- MgO, N interstitial: HSE06 (remark: a lower state may be missing; the guest may have taken a host atom's site; a charge may not be stable; the host's gap may be too narrow; this method missed its lab check) transition level ε(-1/-3) measured from the VBM 6.35 eV, transition level ε(-1/-3) measured down from the CBM 0.18 eV
- a (001) superlattice of anatase TiO2 and HfO2, 1 and 1 cation planes in turn, stress-free, space group C2, the ideal anatase cell's axes a ≤ b: LDA (remark: the same calculation in r2SCAN+rVV10 missed its lab check; the cell is polar, so this may be a frozen ferroelectric's response) polar soft-mode frequency ω<sub>SM</sub> along a 90 1/cm, soft phonon frequency for polarization along b 90 1/cm, soft-mode frequency along the c axis 90 1/cm, soft-mode fraction of the ionic dielectric tensor component ε<sub>ion</sub>,aa 0.55, ratio of the soft-mode dielectric strength to the ionic permittivity along b 0.55, soft-mode share of the c-axis lattice permittivity 0.38
- antipolar orthorhombic Pbca HfO<sub>2</sub> with an indium cation fraction of 6.25% and a compensating oxygen-vacancy concentration of 1.56% of O sites, zero pressure, one Hf<sub>30</sub>In<sub>2</sub>O<sub>63</sub> SQS: r2SCAN (remark: not checked against measurements) shortest pseudocubic lattice parameter 5.022 Å, intermediate pseudo-cubic cell parameter 5.066 Å, length of the longest pseudocubic cell edge 5.237 Å
- oxygen vacancy close to the interface between amorphous Al<sub>2</sub>O<sub>3</sub> and (-201) β-Ga<sub>2</sub>O<sub>3</sub>, 3.4 Å into the amorphous Al2O3 from interface 2, at a site bonded to 3 Al, Fermi level at the VBM of β-Ga2O3, against O2 molecules: HSE06 (remark: one site in one model; a nearby site is lower; a lower state of another sort isn't counted; a lower structure may be missing; not checked against measurements) E^f (q = +2) -1.79 eV
- L21 AlHfCu<sub>2</sub>, after r2SCAN structural relaxation: r2SCAN ρλ at constant λ 11.8 ×10⁻¹⁶ Ω m²
- tetragonal (P42/nmc) phase of HfO<sub>2</sub> doped with Ca on 3.12% of cation sites, with 1.56% of the O sites vacant for charge compensation, ε<sub>xx</sub> = ε<sub>yy</sub> = 0% referred to the polar phase's (001) plane, this phase's own lowest-energy orientation, one SQS realization, Hf<sub>31</sub>CaO<sub>63</sub>: r2SCAN (remark: the same calculation in r2SCAN+rVV10 missed its lab check; the tetragonal cell has distorted in this method) ΔE vs. polar Pca21 film 62.7 meV per formula unit
- net reaction MoBr<sub>4</sub>(g) + 2H<sub>2</sub>(g) = Mo(s) + 4HBr(g): RPBE//rev-vdW-DF2 (remark: this method missed its lab check, putting depositions too far uphill) E<sub>elec</sub>(products) − E<sub>elec</sub>(reactants) 1.04 eV, Gibbs free energy of reaction at 200 °C and 1 bar partial pressure of each gas 0.39 eV, Gibbs free energy of reaction at 300 °C and 1 bar partial pressure of each gas 0.26 eV, Gibbs free energy of reaction at 400 °C and 1 bar partial pressure of each gas 0.14 eV
- a Si dangling bond (backed by one Ge, one O and one Si) near the interface of HfO2/SiO2 on Si0.75Ge0.25(001) strained to Si, 0.6 Å into the Si0.75Ge0.25 from interface 1, the upper (001) face of Si0.75Ge0.25 against SiO2, total charge -1, reaction: Si-H → H in one of that atom's back bonds: r2SCAN + transition-state theory with a kT/h prefactor (remark: one path at one site in one model; a carrier stays in the bands, so the reacting atoms have another charge; the same calculation in HSE06 missed its lab check) common logarithm of the forward rate coefficient in s⁻¹, with zero-point correction, at 125 °C -13.8, common logarithm of the forward rate coefficient in s⁻¹, with zero-point correction, at 400 °C -2.6
- WO<sub>3</sub> [P2<sub>1</sub>/c], substitutional Hf impurity at the W site: HSE06 (remark: this charge state isn't settled) distance between Hf and its nearest neighbor O in the +2 charge state 1.91 Å, Hf displacement from the ideal lattice site, charge state +2 0.62 Å, distance between Hf and its nearest neighbor O in the +1 charge state 1.93 Å, Hf displacement from the ideal lattice site, charge state +1 0.48 Å, distance between Hf and its nearest neighbor O in the -2 charge state 1.94 Å, Hf displacement from the ideal lattice site, charge state -2 0.07 Å
- substitutional hafnium at the Zr site in the 180° polarization domain wall lying on (010) in Pca2_1 Hf<sub>0.5</sub>Zr<sub>0.5</sub>O<sub>2</sub>, tetragonal displacement pattern kept, in-register polar layers, alternating cation planes normal to c, defect charge state 0, fractional position (0.5, 0, 0.5) in the nonpolar parent structure, one defect for every 53 Å² of wall: r2SCAN+rVV10 minimum bond length at Hf in the minimum-energy configuration at the domain wall 2.02 Å, q<sub>Bader</sub>(Hf) at the most stable domain-wall site 2.73 e, minimum bond length at Hf in the domain where the defect is lowest in energy 2.03 Å, Bader charge on Hf in the energetically favored domain 2.73 e
- gaseous TaCl5(NMe3), name: pentachloro(trimethylamine)tantalum: ωB97M-V//ωB97X-D3(BJ) cation ΔE<sub>relax</sub> (neutral geometry → loosely bound fragments) -1.99 eV, ΔE<sub>relax</sub> (anion, neutral geometry → anion geometry) -0.31 eV
- non-crystalline In-Zn oxide of metal composition In:Zn = 1:1, In atom (bonded to 5 O; to 6 O without the defect; 2.31 Å from the defect) at an O vacancy holding one H (charge -1; as H on metal; the missing O was bonded to 3 In and 1 Zn; nearest metals In at 1.7 Å, In at 2.3 Å, In at 2.5 Å, In at 2.5 Å and Zn at 3.5 Å): LAK on r2SCAN geometries (remark: such values missed their lab check, which had only other elements; a learned potential made the glass; it may ionize in a larger cell; metals trap two of the electrons, and in HSE06 such forms are almost never as stable as charge +1) C_Q(¹¹⁵In) 254 MHz
- freestanding (110)-oriented ZrO<sub>2</sub> thin film 3 cation layers thick, cut from the ferroelectric orthorhombic Pca2_1 phase, bulk polarization along c, pristine surfaces: HSE06 on r2SCAN+rVV10 geometries (remark: not checked against measurements; the film left that phase as it relaxed, and what it became depends on the search; the k-mesh can miss a band edge) mean IE of the two faces 7.70 eV, depth of the conduction band minimum below the vacuum level, averaged over both faces 2.78 eV, calculated electronic band gap (counting any surface states) 4.9 eV
- β-Si<sub>3</sub>N<sub>4</sub>, substitutional Sc impurity at the Si site, μ<sub>tot</sub>(q = 0) = 1 μB, μ<sub>tot</sub>(q = -1) = 0 μB: r2SCAN + one-dimensional multiphonon theory with HSE06 coupling (remark: from an extrapolated curve; near or past the s-wave limit, so it only shows fast capture; such values missed their lab check badly, and real capture can be far faster) σ<sub>p</sub>(T = 300 K) for direct multiphonon capture of a hole at a defect of charge -1 3.6e-14 cm²
- reduced-density amorphous InGaZnO<sub>4</sub> (ρ = 5.53 g cm⁻³), O atom (bonded to 2 In and 2 Ga; to 3 In and 1 Ga without the defect; 3.01 Å from the defect) at an O vacancy holding one H (charge -1; as H on metal; the missing O was bonded to 2 In, 1 Ga and 1 Zn; nearest metals Zn at 1.6 Å, In at 2.0 Å, In at 2.7 Å, Ga at 3.3 Å and Zn at 3.4 Å): r2SCAN (remark: such values missed their lab check; a learned potential made the glass; metals trap two of the electrons, and in HSE06 such forms are almost never as stable as charge +1; includes a lasting rearrangement of the glass) ¹⁷O NMR quadrupolar coupling parameter C_Q -3.87 MHz, EFG asymmetry parameter η 0.88
- the aqueous cleavage of the Si-C bond of SiF3-CH3 (a cluster model of a low-k organosilicate) by acid hydrolysis with H3O⁺, no further explicit waters, etchant at 1 mol/L, direct path with no adduct: ωB97M-V/SMD//B3LYP-D4 (remark: this method missed its lab check; with so few waters the separated reactants lie too high, so the etchant seems too reactive) reactant-complex free energy at 25 °C, referenced to the free reactants 26.4 kJ mol⁻¹, Gibbs energy of the transition state relative to the separated reactants (Si-O forms, Si-C breaks and H transfer, 25 °C) 188.6 kJ/mol, ΔG<sub>PC</sub> relative to isolated reactants (T = 25 °C) 44.7 kJ mol⁻¹
- free-standing 2H-MoTe<sub>2</sub> monolayer with an B interstitial inside the layer: HSE06 (remark: such sites, shapes and spins missed their lab check) spin magnetic moment per supercell, charge state +1 0.0 μ_B, shortest B–Mo interatomic distance at charge +1 2.05 Å, net atomic charge of B from Bader analysis, charge state +1 -0.35 e, spin magnetic moment per supercell, charge state 0 1 μ_B, shortest B–Mo interatomic distance at charge 0 2.11 Å, net atomic charge of B from Bader analysis, charge state 0 -0.30 e
- thermal ALD of RuSi on Ru/Si-terminated CsCl-type RuSi(110) from Ru(tmm)(CO)3, then SiHCl3, then H2, doses: 10 Pa for 2 s then 100 Pa for 10 s then 100 Pa for 10 s, with 5 s purges, tmm: trimethylenemethane: a mean-field microkinetic model on RPBE//rev-vdW-DF2 (worse than guessing on published processes) (remark: this model missed its lab check; the model has no sink for the precursor's carbon, so any that stays limits growth; some by-products' volatility is assumed; no growth of RuSi; that may be false, as this functional puts deposition too far uphill; not yet steady) net Ru growth per cycle at 400 °C 0.00 atoms/nm², net Si growth per cycle at 400 °C -0.10 atoms/nm²
- Al<sub>2</sub>O<sub>3</sub>, knocked-on oxygen atom, corundum, CN = 4 (Al), 190 atoms, 0 K, one run with E<sub>PKA</sub> = 42.8 eV, directed ≈3° off a bond toward that neighbor, 3° off a PKA-to-ligand vector, 120° off [0001], impact parameter b = 0.1 Å to Al 1.9 Å ahead: PBEsol on r2SCAN geometries (remark: not checked against measurements) stored defect energy after relaxation 5.91 eV
- gaseous N,N'-dimethyl-2,4-pentanediimine (enamine) (Hnacnac), C atom (bonded to N and 2 C; C-N 1.34 Å, C-C 1.38 to 1.50 Å), in the isolated-molecule limit: PBEsol ΔSCF on r2SCAN+rVV10 geometries C 1s photoelectron peak position on a vacuum-referenced binding-energy scale calibrated with one experimental line 291.06 eV, ΔBE(C 1s) vs. gas-phase CH<sub>4</sub> (reference C bonded to 4 H) 0.22 eV
- Ni2Ga [P63/mmc], r2SCAN structure: LAK + Boltzmann transport with a constant mean free path (remark: the same calculation in r2SCAN missed its lab check; the lattice has imaginary phonons at 295 K in one or more functionals; a component's sign depends on the scattering that is assumed; so anisotropic that a polycrystal's value can lie far from the mean) weak-field ordinary Hall coefficient at 295 K with the magnetic field along the a axis 0.065 ×10⁻¹⁰ m³/C, low-field ordinary R<sub>H</sub> (295 K, H ∥ c) 0.862 ×10⁻¹⁰ m³/C, ordinary Hall effect (OHE) coefficient averaged over orientations at 295 K (weak field, negative for electrons) 0.331 ×10⁻¹⁰ m³/C
- substitutional Al at the Si site 3.4 Å below the Si/Ti-terminated TiSi(210) surface, axes b < c < a: RPBE on rescaled rev-vdW-DF2 geometries (remark: the same calculation in rev-vdW-DF2 missed its lab check on pure metals) substitution energy of Al for Si relative to bulk Al and bulk Si 0.98 eV, energy change on moving the impurity to this site from an equivalent site 5.0 Å below the surface 0.09 eV
- monoclinic (P21/c) Hf0.5Zr0.5O2 with Y on 3.12% of the cation sites, Ga on 3.12% of the cation sites and compensating vacancies on 1.56% of the O sites, stress-free, one quasi-random Hf15Zr15YGaO63 cell: PBEsol mean static relative permittivity at constant strain 19.4, lowest eigenvalue of the clamped static dielectric tensor 16.6, middle principal static relative permittivity at fixed strain 20.2, largest principal static dielectric constant at fixed strain 21.5
- gas-phase reaction [Ti(SH)4]2 → 2 Ti(SH)4: a collision-limit estimate on r2SCAN-D4//PBE0-D3(BJ) (remark: not checked against measurements; at the collision or kT/h limit) log10 of an upper bound on the high-pressure rate constant in s⁻¹ at 200 °C 13.0, log10 of an upper bound on the high-pressure rate constant in s⁻¹ at 300 °C 13.1